{"formula": "ZnNiGe", "sg": "P4/nmm", "xc": "MACE-MPA-0 (machine-learned potential)", "bulk modulus B_0 [GPa]": 91}
{"formula": "SrBaN6Cl2", "sg": "Pm", "xc": "B3LYP+SOC", "bulk modulus B_0 [GPa]": 36}
{"formula": "TiBa6O8", "sg": "Fm-3m", "xc": "PET-MAD-S 1.6+D3(BJ) (machine-learned potential)", "bulk modulus B_0 [GPa]": 86}
{"formula": "Zn3CdSi2O8", "sg": "R-3m", "xc": "PET-OMAD-S (machine-learned potential)", "bulk modulus B_0 [GPa]": 188}
{"formula": "InGa2N2As", "sg": "Imm2", "xc": "DFT (PBEsol)", "bulk modulus B_0 [GPa]": 115}
{"formula": "ScAuAg", "sg": "I4mm", "xc": "PET-OMat-S (machine-learned potential)", "bulk modulus B_0 [GPa]": 101}
{"formula": "stannite-type ZnAg2GeS4", "xc": "DFT (PBEsol)", "bulk modulus B_0 [GPa]": 70}
{"formula": "Ru5W", "sg": "P-62m", "xc": "HSE06 hybrid DFT", "bulk modulus B_0 [GPa]": 357}